DFT results

Q: What does r2SCAN on r2SCAN+rVV10 geometries give for chlorine-doped 2H-MoSe2 (P63/mmc) at a doping level of 3.2×10²⁰ atoms/cm³ (1% Se-site substitution) (no SOC, bulk layered, periodic neutral dopants at the undoped r2SCAN+rVV10 lattice constants, 3m site) (remark: the same calculation in HSE06 missed its lab check; another form is close in energy, and other methods may prefer it)?
A: The rigid-band electron optical effective mass of the undoped host at equal carrier density is 0.638 m_e and the ħω_p (unscreened, undoped host in the RBA, equal electron density) is 0.835 eV.

Q: What does HSE06 on r2SCAN+rVV10 geometries give for HfS2 (P-3m1) with Br on 5.56% of the S sites (1.7×10²¹ cm⁻³) (bulk layered crystal, periodic array of neutral dopants, at the undoped r2SCAN+rVV10 lattice, no spin-orbit coupling) (remark: this method missed its lab check)?
A: The rigid-band electron optical effective mass of the undoped host at equal carrier density is 0.681 m_e and the ħω_p (unscreened, undoped host in the RBA, equal electron density) is 1.83 eV.

Q: What does DFT-r2SCAN give for C-doped BP (F-43m, 3.12% of P sites substituted, 1.3×10²¹ cm⁻³) (without spin-orbit coupling, periodic arrangement of neutral dopant atoms, undoped bulk r2SCAN cell dimensions) (remark: the same calculation in HSE06 missed its lab check)?
A: The optical effective mass m*_opt (undoped host, rigid bands, same hole concentration) is 0.416 m_e and the unscreened ħω_p (undoped host, rigid bands, same hole concentration) is 2.11 eV.

Task: estimate the r2SCAN on r2SCAN+rVV10 geometries result for 2H-MoSe2 (P63/mmc) containing 2.0×10²¹ cm⁻³ substitutional Sb_Se defects (6.25% of Se sites) (bulk layered structure, periodically repeated neutral impurities, r2SCAN+rVV10 lattice of the pure host, spin-orbit coupling not included) (remark: the same calculation in HSE06 missed its lab check).
Answer: optical effective mass m*_opt (undoped host, rigid bands, same hole concentration) 1.05 m_e and unscreened ħω_p (undoped host, rigid bands, same hole concentration) 1.63 eV

Q: What does TASK on r2SCAN geometries give for Te-substituted Si3Ge (P-4m2, 1.04% of Si atoms replaced, dopant density 3.8×10²⁰ cm⁻³) (ordered alloy, neutral dopant supercell, mm2 site bonded to 2 Si and 2 Ge, cell not relaxed after doping (undoped r2SCAN lattice), no spin-orbit) (remark: the same calculation in HSE06 missed its lab check; another form is close in energy, and other methods may prefer it; the sampled k-points may miss some valleys)?
A: The m*_e,opt of the undoped host at matched carrier density with jellium compensation is 0.430 m_e and the unscreened Drude plasma energy with the dopants replaced by jellium at the same free-electron density is 1.55 eV.

Q: What does DFT-r2SCAN give for cubic SrTiO3 (Pm-3m) with a 12.5% Y fraction on the Sr sublattice (2.1×10²¹ cm⁻³) (without spin-orbit coupling, periodic arrangement of neutral dopant atoms, undoped bulk r2SCAN cell dimensions) (remark: the same calculation in HSE06 missed its lab check; forms that distort the whole host were lower)?
A: The rigid-band electron optical effective mass of the undoped host at equal carrier density is 0.783 m_e and the ħω_p (unscreened, undoped host in the RBA, equal electron density) is 1.92 eV.